Calculated properties

When an O atom (in OH; bonded to H, and to C of the surface) of reacted atomic O (turned into OH (with H from the slab, on C)) on diamond(100)-(2×1), with one H on each dimer atom (coverage 0.99 per nm²) is calculated with r2SCAN ΔSCF on r2SCAN+rVV10 geometries (remark: not checked against measurements; other products may be lower), the core-level O 1s binding-energy shift (relative to O bonded to 2 H in gaseous H2O) is -3.20 eV, the initial-state part of the O 1s shift (relative to O bonded to 2 H in gaseous H2O) is -0.26 eV and the final-state (screening) part of the O 1s shift (relative to O bonded to 2 H in gaseous H2O) is -2.94 eV.
When substitutional Pd on the Si site at the Lomer dislocation core in silicon (Si) in Fd-3m, cubic (Burgers vector 1/2⟨110⟩, line along ⟨110⟩, glide plane (001), core structure: 5/7 ring, one defect per 15.4 Å of line) is calculated with DFT (r2SCAN) (remark: the crystal between the cell's cores is strongly sheared), the distance from Pd to its nearest atom (at the core, charge 0) is 2.30 Å, the Löwdin charge of Pd (at the core, charge 0) is 0.38 e, the distance of its best site from the core's centre (charge 0) is 8.5 Å and the excess Voronoi volume of its best site in the clean core (charge 0) is 1.3 %.
When a Ga atom (bonded to 4 O; 3.65 Å from the defect) at an O vacancy holding one H (charge -1; as H on metal; the missing O was bonded to 1 Ga and 2 Zn; nearest metals Ga at 1.6 Å, Zn at 1.7 Å, Zn at 2.3 Å, Zn at 3.1 Å and Zn at 3.2 Å) in amorphous 1:1:4 indium-gallium-zinc oxide is calculated with DFT (r2SCAN) (remark: not checked against measurements; a learned potential made the glass; metals trap two of the electrons, and in HSE06 such forms are almost never as stable as charge +1; without the cell's charged background, about 0.2 eV higher per unit of positive charge; with the core hole its sign may differ), the initial-state Ga 1s binding-energy shift (relative to its element's mean in the defect-free film) is 0.31 eV and the initial-state Ga 1s binding-energy shift (relative to the same atom without the defect) is 0.14 eV.
When the reaction CH3CH2I* → C2H5* + I* on Ru(0001) precovered with 1.3 cod per nm² (1.59 nm² cell, cod: 1,5-cyclooctadiene) is calculated with harmonic transition-state theory on optB88-vdW//rev-vdW-DF2 (remark: the same calculation in rev-vdW-DF2 missed its lab check on clean surfaces' barriers; any barrier to entering the layer is left out; further bonds break past the saddle), the log10 of the reaction probability per collision from the gas (300 °C, if the layer doesn't block it) is 0.0.
When the band of the W-F stretch of F bonded to W (the lower in wavenumber of 2 such; one mode per cell) at the reacting site after the step O-H* + O-WF5* → (O)2WF4* + HF (earlier: WF6 binds at O-H and loses F as HF) on amorphous InGaZnO4 surface carrying 6.9 × 10¹⁴ OH/cm² (1.2 nm² cell) is calculated with rev-vdW-DF2 (remark: not checked against measurements; one small patch, and a learned potential made the glass; the product may have lower forms), the infrared intensity (per cell, field normal to the surface) is 10 km/mol.
When N on O's site near the interface of amorphous Al2O3 on amorphous InGa3Zn2O8 (6.3 Å into the amorphous InGa3Zn2O8 from interface 1, at a site bonded to 1 Ga + 2 In + 1 Zn) is calculated with hybrid DFT (HSE06) (remark: one site in one model; a metastable level; the glass itself may hold the carrier; not converged with the cell's size; this method missed its lab check), the transition level above valence band of amorphous InGa3Zn2O8 (+1/0) is 2.35 eV, the transition level below conduction band of amorphous InGa3Zn2O8 (+1/0) is 0.51 eV, the transition level above valence band of amorphous Al2O3 (+1/0) is 2.13 eV and the transition level below conduction band of amorphous Al2O3 (+1/0) is 3.31 eV.
We ran rev-vdW-DF2 on the band of the antisymmetric Si-C stretch of CH3 bonded to Si (mixed with the rock of CH3 bonded to Si; 2 modes per cell) at the reacting site after the step Ge-H* + SiMe3(NMe2) → Ge-SiMe3* + HNMe2 on Ge(100)-(2×1) with the dangling bond of each dimer atom saturated by H (1.3 nm² cell) (remark: the product may have lower forms) and found that its mean length of the stretching bonds is 1.882 Å.
We ran r2SCAN with semicore states on a Zn atom (bonded to 4 O at 1.88 to 2.06 Å) in amorphous In-Zn mixed oxide with a molar In-to-Zn ratio of 2:1 (defect-free, quenched sample 8) (remark: such values missed their lab check; a learned potential made the glass) and found that its quadrupole coupling C_Q of ⁶⁷Zn is -23.3 MHz.